## CuNi2IrO6 (R3), at 300 K
r2SCAN+U results
remark: metallic, and in good metals electrons carry most of the heat; the lattice part leaves out scattering by electrons, so may be too high
κph ∥ a: 9.2 W/(m·K)
κL along b: 9.2 W/(m·K)
κph ∥ c: 9.3 W/(m·K)

## NiPtS4 (P2/m, No. 10), for T = 600 K
r2SCAN+rVV10 results
cubic anharmonicity of the forces at classical thermal amplitudes as a percentage of the harmonic term: 20
percent of heat-carrying phonon scattering due to four-phonon processes: 9
percentage contribution of tunneling to thermal conductivity: 0.00